First-principles data

When Hf2TiTaO8 (C2/m, no. 12) is calculated with PET-OMat-S (machine-learned potential) (remark: without LO-TO splitting), the highest zone-center phonon is 785 cm⁻¹.
We ran DFT-PBEsol on RbGaHf2O6 (P4/mmm, no. 123) and found that its shear modulus (Hill average) is 82.25 GPa, its Young's modulus (Hill average) is 209.6 GPa, its elastic constant C11 is 303.4 GPa, its elastic constant C12 is 104.7 GPa and its elastic constant C13 is 46.45 GPa.
We ran DFT-HSE06 on Mg3Ga3Si2SbO14 (P321, no. 150) and found that its electron effective mass is 0.38 electron masses.
We ran DFT (LDA) on Zr4Ag3Pd5Sn4 (P-43m, no. 215) and found that its density of states within about 0.4 eV of the Fermi level is 0.362 states/eV per atom.
When U2CoC2 (I4/mmm, no. 139) is calculated with MACE-MPA-0 (machine-learned potential), the shear modulus (Hill average) is 25.28 GPa, the Young's modulus (Hill average) is 71.83 GPa, the elastic constant C11 is 243.5 GPa, the elastic constant C12 is 169.0 GPa, the elastic constant C13 is 91.25 GPa and the elastic constant C33 is 197.8 GPa.
We ran DFT (LDA) on SrNiPdInSi (Pma2, no. 28) (remark: doubtful: it includes the strain energy of another functional's geometry) and found that its formation energy is -0.61 eV per atom.
When Co2Pd2Ni3 (Imm2) is calculated with PET-OMat-S (machine-learned potential), the lowest optical phonon at the zone centre (negative if imaginary) is 73.51 cm⁻¹.
When In2AsPS6 (Pmmm) is calculated with PET-OMAD-S (machine-learned potential), the highest zone-centre vibration of the computed cell is 610.6 cm⁻¹ and the energy relative to the Imm2 order is 0.913 meV/atom.